Simulation summary

[DFT-HSE06] α-quartz GeO2 in P3121, Ga on Ge's site (remark: not checked against measurements): classical ΔE_b for nonradiative electron capture at charge 0 = 1.25 eV
[DD-RSH-CAM] ordered Ge0.25Si0.75 in P-4m2, #115, Ni substituting for Ge (Ni(Ge)), atomically ordered alloy (remark: may be too deep; this method missed its lab check on levels): classical ΔE_b for nonradiative electron capture at charge 0 = 0.17 eV
[DD-RSH-CAM] 2H-MoS2 in P63/mmc, F on S's site (remark: this method missed its lab check on levels): classical ΔE_b for nonradiative electron capture at charge +1 = 0.21 eV, luminescence band maximum for radiative capture of an electron by the defect with charge +1 = 0.55 eV